First-principles data

At the a calculation of effective masses (r²SCAN on HSE06's structure, without spin-orbit coupling) level, rock-salt ZnO (space group Fm-3m) shows a hole mass in the lightest direction of 0.95 mₑ, a hole mass in the heaviest direction of 0.95 mₑ, a holes' distance to the next band at their edge of 0.00 eV, an electrons' least distance to the next band, among the states near their edge of 5.00 eV and a holes' least distance to the next band, among the states near their edge of 0.00 eV. Measurements on ZnO (wurtzite, P63mc) find a hole mass of 0.59 m_e (single value). According to a calculation of effective masses (r²SCAN on HSE06's structure, without spin-orbit coupling), the actinium oxide Ac$_{2}$O$_{3}$ (space group P$\bar{3}$m1) has a hole mass in the lightest direction of 1.43 mₑ, a hole mass in the heaviest direction of 2.20 mₑ, a holes' distance to the next band at their edge of 0.28 eV, a least vertical distance from the electrons' band to the next, near its edge, in r2SCAN of 1.45 eV and a holes' least distance to the next band, among the states near their edge of 0.06 eV. At the a calculation of effective masses (r²SCAN on HSE06's structure, without spin-orbit coupling) level, Al$_{2}$Na$_{2}$Sb$_{2}$O$_{7}$ (space group P$\bar{3}$m1) shows a hole mass in the lightest direction of 0.90 mₑ, a hole mass in the heaviest direction of 4.90 mₑ, a holes' distance to the next band at their edge of 0.37 eV, an electrons' least distance to the next band, among the states near their edge of 1.46 eV and a holes' least distance to the next band, among the states near their edge of 0.28 eV. At the a calculation of effective masses (r²SCAN on HSE06's structure, without spin-orbit coupling) level, Al$_{3}$Li$_{5}$Si$_{2}$P$_{2}$ (space group P$\bar{4}$m2) shows a hole mass in the lightest direction of 0.29 mₑ, a hole mass in the heaviest direction of 0.61 mₑ, a holes' distance to the next band at their edge of 0.00 eV, an electrons' least distance to the next band, among the states near their edge of 0.00 eV, a holes' least distance to the next band, among the states near their edge of 0.00 eV and a distance from the electrons' edge to the other spin's of 0.00 eV. According to a calculation of effective masses (r²SCAN on HSE06's structure, without spin-orbit coupling), MgSnO3 (space group R3c) has a hole mass in the lightest direction of 2.87 mₑ, a hole mass in the heaviest direction of 3.02 mₑ, a holes' distance to the next band at their edge of 0.20 eV, an electrons' least distance to the next band, among the states near their edge of 3.91 eV and a holes' least distance to the next band, among the states near their edge of 0.00 eV. According to a calculation of effective masses (r²SCAN on HSE06's structure, without spin-orbit coupling), NaSbO$_{2}$ (space group C2/c) has a hole mass in the lightest direction of 0.78 mₑ, a hole mass in the heaviest direction of 2.88 mₑ, a holes' distance to the next band at their edge of 1.25 eV, an electrons' least distance to the next band, among the states near their edge of 1.41 eV and a holes' least distance to the next band, among the states near their edge of 0.87 eV. At the a calculation of effective masses (r²SCAN on HSE06's structure, without spin-orbit coupling) level, Sr2AlAsO6 (space group Fm-3m) shows a hole mass in the lightest direction of 1.71 mₑ, a hole mass in the heaviest direction of 1.71 mₑ, a holes' distance to the next band at their edge of 0.00 eV, an electrons' least distance to the next band, among the states near their edge of 3.92 eV and a holes' least distance to the next band, among the states near their edge of 0.00 eV. According to a calculation of effective masses (r²SCAN on HSE06's structure, without spin-orbit coupling), CdSiAs2 (space group P-42c) has a hole mass in the lightest direction of 0.13 mₑ, a hole mass in the heaviest direction of 0.50 mₑ, a holes' distance to the next band at their edge of 0.33 eV, an electrons' least distance to the next band, among the states near their edge of 0.98 eV, a holes' least distance to the next band, among the states near their edge of 0.24 eV and a distance from the electrons' edge to the other spin's of 0.00 eV. At the a calculation of effective masses (r²SCAN on HSE06+D3's structure, without spin-orbit coupling) level, PtGeS3 (space group Pmma) shows a hole mass in the lightest direction of 0.33 mₑ, a hole mass in the heaviest direction of 1.31 mₑ, a holes' distance to the next band at their edge of 0.74 eV, an electrons' least distance to the next band, among the states near their edge of 0.94 eV, a holes' least distance to the next band, among the states near their edge of 0.61 eV and a distance from the electrons' edge to the other spin's of 0.00 eV. According to a calculation of effective masses (r²SCAN on HSE06's structure, without spin-orbit coupling), anatase (TiO$_{2}$) has a hole mass in the lightest direction of 1.18 mₑ, a hole mass in the heaviest direction of 2.21 mₑ, a holes' distance to the next band at their edge of 0.22 eV, an electrons' least distance to the next band, among the states near their edge of 0.51 eV and a holes' least distance to the next band, among the states near their edge of 0.00 eV. When it is measured, the hole mass is 0.8 m_e (anatase). At the a calculation of effective masses (r²SCAN on HSE06's structure, without spin-orbit coupling) level, In$_{2}$O$_{5}$C (space group Pnma) shows a hole mass in the lightest direction of 2.06 mₑ, a hole mass in the heaviest direction of 9.63 mₑ, a holes' distance to the next band at their edge of 0.10 eV, a least vertical distance from the electrons' band to the next, near its edge, in r2SCAN of 0.80 eV, a holes' least distance to the next band, among the states near their edge of 0.00 eV and a distance from the electrons' edge to the other spin's of 0.00 eV. At the a calculation of effective masses (r²SCAN on HSE06's structure, without spin-orbit coupling) level, the beryllium indium oxide BeIn$_{2}$O$_{4}$ (space group I4/mmm) shows a hole mass in the lightest direction of 0.90 mₑ, a holes' distance to the next band at their edge of 0.75 eV, a least vertical distance from the electrons' band to the next, near its edge, in r2SCAN of 3.76 eV and a holes' least distance to the next band, among the states near their edge of 0.75 eV. At the a calculation of effective masses (r²SCAN on HSE06's structure, without spin-orbit coupling) level, the sodium lutetium sulfide NaLuS$_{2}$ (space group R$\bar{3}$m) shows a hole mass in the lightest direction of 0.60 mₑ, a hole mass in the heaviest direction of 4.83 mₑ, a holes' distance to the next band at their edge of 0.00 eV, an electrons' least distance to the next band, among the states near their edge of 2.69 eV, a holes' least distance to the next band, among the states near their edge of 0.00 eV and a mean mass of the heavier carrier in r2SCAN of 0.85 mₑ. At the a calculation of effective masses (r²SCAN on HSE06's structure, without spin-orbit coupling) level, Y$_{2}$TeO$_{6}$ (space group P321) shows a hole mass in the lightest direction of 6.11 mₑ, a hole mass in the heaviest direction of 8.36 mₑ, a holes' distance to the next band at their edge of 0.17 eV, an electrons' least distance to the next band, among the states near their edge of 0.17 eV, a holes' least distance to the next band, among the states near their edge of 0.02 eV and a distance from the electrons' edge to the other spin's of 0.00 eV. At the a calculation of effective masses (r²SCAN on HSE06's structure, without spin-orbit coupling) level, Li3AgS2 (space group Ibam) shows a hole mass in the lightest direction of 0.37 mₑ, a hole mass in the heaviest direction of 1.02 mₑ, a holes' distance to the next band at their edge of 0.51 eV, an electrons' least distance to the next band, among the states near their edge of 0.35 eV and a holes' least distance to the next band, among the states near their edge of 0.43 eV. According to a calculation of effective masses (r²SCAN on HSE06's structure, without spin-orbit coupling), calcite-type AlBO$_{3}$ has a hole mass in the lightest direction of 1.68 mₑ, a hole mass in the heaviest direction of 2.42 mₑ, a holes' distance to the next band at their edge of 0.00 eV, an electrons' least distance to the next band, among the states near their edge of 0.73 eV and a holes' least distance to the next band, among the states near their edge of 0.00 eV.